First-principles data

crystal	case	functional	smallest bonded Ru–Ru distance [angstrom]	longest Ru–Ru bond length [angstrom]	length of the Ru-N bond to the adsorbed species [angstrom]
adsorbate-free Ru (0001) facet	surface Ru atom (bonded to 9 Ru, and to N of the adsorbate; 0.1 Å above the adsorbate-free surface's top heavy atom; one of 2 alike) beside intact adsorbed Zr(NMe2)4, 0.99 nm⁻² coverage	r2SCAN+rVV10	2.63	2.89	2.22